Computed values

We ran MACE-MPA-0 (machine-learned potential) on Ag₃NiAl₄ (space group P4/mmm, no. 123) and found that its stiffness matrix element C44 is 18.07 GPa, its Poisson's ratio (Voigt–Reuss–Hill average) is 0.381, its polycrystalline longitudinal elastic wave velocity v_l is 4.267 km s⁻¹, its S-wave velocity of the polycrystalline material is 1.871 km s⁻¹ and its elastic Debye temperature θ_D is 252.7 K.